First-principles data

Zn3Au2Sc2 [No. 12] by r2SCAN+rVV10 -> atomic volume 17 Å³ per atom